DFT results

## trigonal scandium gallium fluoride Sc$_2$GaF$_9$ (#164)
DFT-LDA results
remark: doubtful: it includes the strain energy of another functional's geometry
energy of mixing from ScF3 and GaF3 in the Pm-3m structure: -12.49 meV/atom